{"formula": "substitutional Ga at a site 0.3 Å below the Ru(10-11) surface", "xc": "BEEF-vdW on rescaled rev-vdW-DF2 geometries", "remark": "the same calculation in rev-vdW-DF2 missed its lab check on pure metals", "ΔE for host + GaH3(g) → host with Ga in place of one Ru + 3/2 H2(g) + Ru(s) [eV]": -2.71, "solute segregation energy (zero at the corresponding site 4.4 Å deep, negative where this site is more stable) [eV]": -1.27}